Simulation summary

Crystal; Space group; Functional; Result
KAlTe2; I-42d; r²SCAN+rVV10; "theoretical density 3.79 g/cm^3; formation energy ΔEcp relative to the most competing phases 48 meV per atom; cohesive energy per atom 3.32 eV per atom"
Tl2Hf4N3; R-3m; r²SCAN; "theoretical density 13.68 g/cm^3; formation energy ΔEcp relative to the most competing phases 80 meV per atom; cohesive energy per atom 6.13 eV per atom; total density of states (TDOS) at EF 0.27 per eV per atom"
Sc2Se2S; R-3m; r²SCAN+rVV10; "theoretical density 4.06 g/cm^3; cohesive energy per atom 5.36 eV per atom"
Dy5Lu3Mg2Ir2; F-43m; r²SCAN; "theoretical density 9.37 g/cm^3; total density of states (TDOS) at EF 0.90 per eV per atom"
Ru8PdPt; R3m; HSE06+D3; "theoretical density 14.04 g/cm^3; formation energy ΔEcp relative to the most competing phases 26 meV per atom"
Nb18Sb11Te31; P3m1; r²SCAN+rVV10; "theoretical density 7.47 g/cm^3; formation energy ΔEcp relative to the most competing phases 284 meV per atom; cohesive energy per atom 4.05 eV per atom; total density of states (TDOS) at EF 0.36 per eV per atom"
ErRh3Si2; Cccm; r²SCAN; "theoretical density 9.47 g/cm^3; total density of states (TDOS) at EF 0.207 per eV per atom"
PdCu4ZnSb; P4/nmm; r²SCAN; "theoretical density 9.22 g/cm^3; formation energy ΔEcp relative to the most competing phases 70 meV per atom; cohesive energy per atom 3.49 eV per atom; total density of states (TDOS) at EF 0.33 per eV per atom"
YTi36Si17N18; P-6m2; r²SCAN; "theoretical density 4.72 g/cm^3; cohesive energy per atom 5.98 eV per atom; total density of states (TDOS) at EF 0.388 per eV per atom"
PbSnTe2; P4/mmm; r²SCAN+rVV10; "theoretical density 7.31 g/cm^3; formation energy ΔEcp relative to the most competing phases 8 meV per atom; cohesive energy per atom 3.27 eV per atom"
Ba18Y11IrMo6O54; P-1; r²SCAN; "theoretical density 6.18 g/cm^3; formation energy ΔEcp relative to the most competing phases 10 meV per atom; cohesive energy per atom 6.18 eV per atom"
Tl2ThTe3; Pnma; r²SCAN+rVV10; "theoretical density 7.53 g/cm^3; formation energy ΔEcp relative to the most competing phases 28 meV per atom; cohesive energy per atom 3.99 eV per atom"